Simulation summary

Task: estimate the hybrid DFT (HSE06) result for CdGeN2 (space group Pna21).
Answer: calculated lowest direct bandgap 2.297 eV